Computed values

DFT (r2SCAN) gives Ge1 Sc6 in C2/m a heat of formation of -0.28 eV atom⁻¹.
DFT (r2SCAN) predicts that Co2 Lu1 Zr1 in Fm-3m has a mass per unit volume of 9.37 g/cm3, a ΔE vs. competing phases of 24 meV atom⁻¹, a cohesive energy of 5.11 eV atom⁻¹ and a density of states at the Fermi level of 0.41 per eV per atom.
DFT (r2SCAN) predicts that O7 S1 Sr1 Ta1 in P-1 has a mass per unit volume of 4.82 g/cm3, a ΔE vs. competing phases of 81 meV atom⁻¹ and a cohesive energy of 5.72 eV atom⁻¹.
hybrid DFT (HSE06) gives Cu2 O13 W4 in C2/m a V/N of 13.7 A^3/atom.
r²SCAN+rVV10 gives F7 Nb1 Sc1 in P42/mnm a V/N of 14.1 A^3/atom.
DFT (r2SCAN) predicts that the (110) surface of Ti4V4N7 in I4/mmm has a surface formation energy of 1.56 J m⁻².
DFT (r2SCAN) gives CaSiO2 in P21 a heat of formation of -2.84 eV atom⁻¹.
DFT (r2SCAN) gives Gd1 O4 Ru1 (011) in Pc (remark: may be polar) a surface formation energy of 1.28 J m⁻².
DFT (r2SCAN) predicts that F15 H2 N1 O1 Rb4 Ti2 in P1 has a bulk elastic modulus of 18 GPa.
hybrid DFT (HSE06) gives B5 O20 Ta3 Ti1 W1 in I41md a heat of formation of -2.66 eV atom⁻¹.
SCAN gives As3 Sr1 Zr2 in P-3m1 a V/N of 23.1 A^3/atom.
r²SCAN+U predicts that Al2 Nb6 O11 in P-3m1 (spin-unpolarized) has a V/N of 11.7 A^3/atom.
r²SCAN+DMFT at 600 K with a fixed double counting predicts that Ge5 Mn6 Si1 Ta3 Ti3 in P-62m (double counting: fixed, bands: r2scan, kelvin: 600) has a percentage of magnetic-ion-derived states at the poorer edge of the DMFT gap Eg, reported as 0 if Eg is zero or set by a wide band of 0.00 %.
hybrid DFT (HSE06) predicts that K3 O6 V2 in Cmmm has a V/N of 14.2 A^3/atom.
DFT (r2SCAN) predicts that Co1 Cu1 Fe2 in Fm-3m has a maximum local magnetic moment of 3.06 μB, a saturation magnetization of 1.94 T, a magnitude of the spin polarization at the Fermi level of 45 % and an energy advantage of parallel spin alignment over the best alternative arrangement of 159 meV per magnetic atom.
r²SCAN+rVV10 gives Al1 Cu1 Hg3 O5 in P-1 a calculated smallest direct gap of 1.13 eV.